Calculated properties

Task: estimate the r2SCAN+rVV10 result for Hf(MeCp)2Me(OMe) adsorbed on bare β-Mo2N(001) (coverage 0.69 per nm², intact) (remark: partly dissociated, with a bond stretched by over 18%; the surface is metastable, as it has a lower form; at best metastable, as a reacted form is lower in r2SCAN+rVV10).
Answer: largest change in carbon-carbon bond length on adsorption 0.078 Å

Task: estimate the r2SCAN+rVV10 result for CoCp(CO)2 adsorbed on bare bixbyite Y2O3(111) (non-dissociative adsorption, θ = 0.52 nm⁻²).
Answer: largest change in carbon-carbon bond length on adsorption -0.013 Å